Calculated properties

trigonal PdNa<sub>2</sub>C<sub>2</sub>(11-20) slab in P-3m1, 6.7-Å-thick slab by r2SCAN => mean NN distance 1.895 Å, film thickness measured between the outermost atomic centers 4.593 Å, shortest interatomic distance 1.264 Å
4H hexagonal Ag(0001) slab, 4.7-Å-thick slab by r2SCAN => mean NN distance 2.906 Å, film thickness measured between the outermost atomic centers 2.393 Å, shortest interatomic distance 2.906 Å
hexagonal MoZrN<sub>2</sub>(11-20) slab in P-6m2, 5.9-Å-thick slab by PBEsol => mean NN distance 2.078 Å, film thickness measured between the outermost atomic centers 4.586 Å, shortest interatomic distance 1.988 Å
CoNi3 in P63/mmc, (0001) surface, 8.0 Å film by PBEsol => mean NN distance 2.410 Å, film thickness measured between the outermost atomic centers 5.937 Å, shortest interatomic distance 2.403 Å
TaGe<sub>2</sub>, (0001) surface slab, thickness ≈ 11 Å, Si substituted for the outermost Ge by PBEsol => mean NN distance 2.578 Å, vertical height h between the lowest and highest atoms 9.195 Å, d<sub>NN</sub> between a substituted site and the rest of the film 2.688 Å
D022-Ga<sub>3</sub>Ti(100) slab, 3.8-Å-thick slab by PBEsol => mean NN distance 2.602 Å, film thickness measured between the outermost atomic centers 2.103 Å, shortest interatomic distance 2.580 Å
TiN(001) slab, 6.3-Å-thick slab by LDA => mean NN distance 2.029 Å, film thickness measured between the outermost atomic centers 4.298 Å, shortest interatomic distance 1.964 Å
wurtzite GaSb in P63mc, (11-20) surface, 6.5 Å film by PBEsol => mean NN distance 2.633 Å, film thickness measured between the outermost atomic centers 4.784 Å, shortest interatomic distance 2.616 Å
tetragonal Hg<sub>3</sub>SeTe<sub>2</sub>(100) slab in I-4m2, 9.0-Å-thick slab by r2SCAN => mean NN distance 2.701 Å, film thickness measured between the outermost atomic centers 7.443 Å, shortest interatomic distance 2.604 Å
cubic Ga<sub>2</sub>IrLi(110) slab in Fm-3m, 6.4-Å-thick slab by PBEsol => mean NN distance 2.570 Å, film thickness measured between the outermost atomic centers 4.828 Å, shortest interatomic distance 2.519 Å
orthorhombic WNb<sub>2</sub>CN<sub>2</sub>(010) slab in Amm2, 13.3-Å-thick slab by PBE => mean NN distance 2.178 Å, film thickness measured between the outermost atomic centers 11.65 Å, shortest interatomic distance 2.099 Å
trigonal NbTaCN(11-20) slab in P3m1, 7.5-Å-thick slab by PBE => mean NN distance 2.138 Å, film thickness measured between the outermost atomic centers 5.811 Å, shortest interatomic distance 2.013 Å
BaTe, (110) surface slab, thickness ≈ 10 Å, Sr substituted for the outermost Ba by PBEsol => mean NN distance 3.268 Å, vertical height h between the lowest and highest atoms 7.267 Å, d<sub>NN</sub> between a substituted site and the rest of the film 3.194 Å
PtTe<sub>2</sub>, (10-10) surface slab, thickness ≈ 14 Å, S substituted for the outermost Te by PBEsol => mean NN distance 2.583 Å, vertical height h between the lowest and highest atoms 11.73 Å, d<sub>NN</sub> between a substituted site and the rest of the film 2.434 Å
monoclinic ZrO<sub>2</sub>(010) slab, 10.4-Å-thick slab by r2SCAN => mean NN distance 2.041 Å, film thickness measured between the outermost atomic centers 9.457 Å, shortest interatomic distance 1.924 Å
CoPdNi2 in C2/m, (010) surface, 5.2 Å film by PBE => mean NN distance 2.421 Å, film thickness measured between the outermost atomic centers 4.106 Å, shortest interatomic distance 2.377 Å
hexagonal ZrSiC<sub>2</sub>(10-10) slab in P6<sub>3</sub>mc, 5.9-Å-thick slab by PBE => mean NN distance 1.952 Å, film thickness measured between the outermost atomic centers 5.266 Å, shortest interatomic distance 1.795 Å
monoclinic NbHfS<sub>4</sub> in P2/m, free-standing 2D crystal, 4-layer stack by PBE+D3(BJ) => mean NN distance 2.485 Å, vertical height h between the lowest and highest atoms 20.24 Å, mean spacing of neighbouring layers 5.733 Å
tetragonal Pt<sub>2</sub>Si(100) slab in I4/mmm, 9.8-Å-thick slab by PBEsol => mean NN distance 2.437 Å, film thickness measured between the outermost atomic centers 7.996 Å, shortest interatomic distance 2.406 Å
monoclinic Ga<sub>3</sub>NPAs(010) slab in Cm, 7.3-Å-thick slab by PBEsol => mean NN distance 2.066 Å, film thickness measured between the outermost atomic centers 6.391 Å, shortest interatomic distance 1.860 Å
GaP, (110) surface slab, thickness ≈ 10 Å, N substituted for the outermost P by PBEsol => mean NN distance 2.129 Å, vertical height h between the lowest and highest atoms 6.739 Å, d<sub>NN</sub> between a substituted site and the rest of the film 1.921 Å
orthorhombic WGeSi(010) slab in Cmcm, 16.1-Å-thick slab by PBE => mean NN distance 2.617 Å, film thickness measured between the outermost atomic centers 15.35 Å, shortest interatomic distance 2.486 Å
wurtzite AlSb in P63mc, (11-20) surface, 4.4 Å film by r2SCAN => mean NN distance 2.618 Å, film thickness measured between the outermost atomic centers 2.682 Å, shortest interatomic distance 2.618 Å
trigonal HfSTe in P3m1, free-standing 2D crystal, 4-layer stack by PBE+D3(BJ) => mean NN distance 2.652 Å, vertical height h between the lowest and highest atoms 21.98 Å, mean spacing of neighbouring layers 6.247 Å